Simulation summary

Q: What does GW (G0W0 from PBE) give for YTaO<sub>4</sub> (space group P-4m2)?
A: The calculated band gap is 3.8 eV.
Measurements on YTaO4 (phase not stated) find an optical gap of 5.0 eV (luminescence excitation spectrum).

Task: estimate the PBE result for LuBiGa<sub>2</sub>O<sub>6</sub> (space group P4/mmm).
Answer: calculated band gap 2.1 eV

Q: What does GW (G0W0 from PBE) give for marcasite-type OsP<sub>2</sub> (space group Pnnm)?
A: The calculated band gap is 1.0 eV.
In the lab, OsP2 (Pnnm) shows a band gap of 1.2 eV (C18).

Q: What does HSE03 give for an ultrathin sheet of Cr<sub>4</sub>S<sub>3</sub>OBr<sub>4</sub> (remark: doubtful: the step to a band edge, which was taken from another method's bands, may not hold here)?
A: The calculated band gap is 1.8 eV.